{"compound": "t-zirconium dioxide", "system": "N substitutional on O (N_O)", "method": "DD-RSH-CAM", "remark": "this charge state isn't settled", "nearest-neighbour N–O distance, charge state +5 [Å]": 1.22, "Δr(N) from the lattice site, q = +5 [Å]": 0.47, "nearest-neighbour N–O distance, charge state +4 [Å]": 1.32, "Δr(N) from the lattice site, q = +4 [Å]": 0.34, "nearest-neighbour N–O distance, charge state +2 [Å]": 1.37, "Δr(N) from the lattice site, q = +2 [Å]": 1.26}
{"compound": "4H-silicon carbide", "space_group": "P6_3mc", "system": "Sc substitutional on Si (Sc_Si), on the 2a site with 4 C neighbours at a mean 1.88 Å", "method": "DD-RSH-CAM", "remark": "less sure for a partly filled d or f shell; a lower state may be missing; this method missed its lab check", "ε(0/+1) − Ev [eV]": 0.16, "Ec − ε(0/+1) [eV]": 3.17, "ε(-1/0) − Ev [eV]": 0.61, "Ec − ε(-1/0) [eV]": 2.73, "experiment": "SiC (6H, P63mc): defect level above the valence band = 0.55 eV (for Sc, acceptor, thermal ionisation energy, one of two values, Hall or admittance spectroscopy); SiC (phase not stated): defect level above the valence band = 0.5 eV (for Sc, acceptor, thermal activation energy at low concentration)"}
{"compound": "the reactant complex of the gas-phase protolysis SnCl2 + N2H4 → Sn(NH2NH)Cl + HCl", "system": "singlet", "method": "PW6B95-D3(BJ)//ωB97X-D3(BJ)", "remark": "not checked against measurements", "enthalpy change from the free reactants at 298 K [kJ mol⁻¹]": -96.1}
{"compound": "gas-phase ion-pair formation e⁻ + W(NtBu)2(NMe2) → W(NtBu)2⁺ + NMe2⁻ + e⁻", "method": "ωB97M-V//ωB97X-D3(BJ)", "remark": "not checked against measurements", "thermochemical threshold at 0 K [eV]": 10.17}
{"compound": "10-cation-layer free-standing (110) slab of NaCl-type AlN (Fm-3m)", "system": "bare", "method": "HSE06 on r2SCAN+rVV10 geometries", "remark": "this method missed its lab check; the k-mesh can miss a band edge", "ionisation energy I from bulk Ev (mean of top and bottom faces) [eV]": 5.81}
{"compound": "iridium thermal ALD on the Ir(111) surface by alternating IrF6 and H2O pulses", "system": "doses: 10 Pa for 2 s then 100 Pa for 10 s, with 5 s purges", "method": "a mean-field microkinetic model on RPBE//rev-vdW-DF2 (worse than guessing on published processes)", "remark": "this model missed its lab check; no growth of Ir; that may be false, as this functional puts deposition too far uphill", "net growth per cycle of iridium at a deposition temperature of 300 °C [atoms/nm²]": 0.00}
{"compound": "gaseous Ta(NtBu)H⁻", "system": "doublet, anion of: (tert-butylimido)hydridotantalum", "method": "r2SCAN-D4//ωB97X-D3(BJ)", "Eel(quartet) − Eel(doublet) [eV]": 0.18}
{"compound": "gas-phase ion-pair formation e⁻ + GaH2Me → GaH2⁺ + CH3⁻ + e⁻", "method": "CCSD(T)//ωB97X-D3(BJ)", "remark": "not checked against measurements", "thermochemical threshold at 0 K [eV]": 10.18}
{"compound": "gas-phase dissociative ionization e⁻ + Sn(iPr)(NMe2)3 → Sn(NMe2)3⁺ + iPr + 2 e⁻", "method": "ωB97M-V//ωB97X-D3(BJ)", "remark": "not checked against measurements", "thermochemical threshold at 0 K [eV]": 8.68}
{"compound": "Si(001)–SiO2 interface", "system": "O atom (bonded to 1 Si at 1.64 Å and 1 As at 1.80 Å with an angle of 134°; bonded to the added As; 1.9 Å into the amorphous SiO2 from the interface) at a Si dangling bond (backed by three O) with As in place of the Si (charge 0; 3.0 Å into the amorphous SiO2 from the interface) in a stack", "method": "HSE06", "remark": "one small model of the interface", "q_O (IAO, ground state) [e]": -0.88}
{"compound": "bare Ru(0001) slab", "system": "reaction Hf(MeCp)2Me(OMe) → C14H19HfO* + H* (by C-H scission; Hf(MeCp)2Me(OMe) = methoxo(methyl)bis(methylcyclopentadienyl)hafnium) at a full inhibitor layer of acetylacetone (enol) (bound by Hacac → C5H7O2* + ½ H2; 2.5 per nm²), 1.57 nm² cell, gas at 10 Pa", "method": "transition-state theory on r2SCAN+rVV10", "remark": "not checked against measurements; with estimated vibrations", "log10 of the first-order pre-exponential factor for reaction of the adsorbed species in s⁻¹ at 250 °C": 10.5, "base-10 logarithm of the unimolecular rate constant from the adsorbed state in s⁻¹ at 250 °C": -3.5}
{"compound": "bare W(110)", "system": "ordered monolayer of the thiol C11H24OS (R-SH → RS* + ½ H2, R = 11-hydroxyundecyl), 4.72 molecules per nm², 1 per cell", "method": "rev-vdW-DF2", "remark": "this kind of calculation missed its lab check", "monolayer thickness (top atom of the uncoated surface to top atom of the molecules, excluding H) [Å]": 14.4}
{"compound": "hydrolytic Si–N scission by the acid H3O⁺(aq) in a Si(NH2)F2-N(SiH3)2 cluster representing silicon nitride", "system": "3 further explicit waters, etchant at 1 mol/L, associative path", "method": "ωB97M-V/SMD//B3LYP-D4", "remark": "this method missed its lab check", "ΔE(IM3, adduct) relative to separated reactants [kJ mol⁻¹]": -91.0, "electronic energy change from the isolated reactants to the fourth TS (cleavage of the silicon–nitrogen bond) [kJ mol⁻¹]": -55.7, "product complex (PC) electronic energy relative to infinitely separated reactants [kJ mol⁻¹]": -126.9}
{"compound": "CoSi2(111) (bare, Si-Co-Si termination)", "system": "surface Si atom (bonded to 3 Co and 3 Si, and to O of the adsorbate; level with the adsorbate-free surface's top heavy atom) beside intact adsorbed AlMe2(OiPr), coverage 0.91 per nm²", "method": "r2SCAN ΔSCF on r2SCAN+rVV10 geometries", "remark": "its lab check passed, but had no case like this; at best metastable, as a reacted form is lower", "silicon 2p3/2 electron binding energy below the Fermi level after calibration against a single experimental peak [eV]": 99.67, "Si 2p3/2 binding energy shift relative to the substrate peak [eV]": 0.28, "initial-state contribution to the substrate-referenced silicon 2p3/2 binding-energy shift [eV]": 0.20, "Si 2p3/2 XPS shift due to final-state effects, measured from the substrate's own peak [eV]": 0.08}
{"compound": "fluorinated monoclinic HfO2(-111), with 18.3 F per nm²", "system": "surface Hf atom (bonded to 5 F, and to F of the adsorbate; 0.1 Å above the adsorbate-free surface's top heavy atom) beside reacted F2 (split into 2 × F (on Hf)), coverage 0.76 per nm²", "method": "PBEsol ΔSCF on r2SCAN+rVV10 geometries", "remark": "its lab check passed, but had no case like this; the surface is metastable, as it has a lower form; its calibration, in a metal, may not carry over; other products may be lower; less sure for a transition metal in a compound", "EB(Hf 4f7/2) (adsorbate-free surface E_vac = 0, calibrated to one experimental line) [eV]": 25.33}
{"compound": "gaseous c-C5F8", "system": "name: octafluorocyclopentene", "method": "binary-encounter-Bethe (BEB) theory on Hartree-Fock orbitals with an ωB97M-V threshold", "maximum total electron-impact ionization cross section [Å²]": 13.5}